DFT results

DFT (LDA) run on Pt2PdNiSi4 (Pm), at 20 GPa finished: mean density of states in a window of roughly ±0.2 eV centred on EF = 0.260 states/eV per atom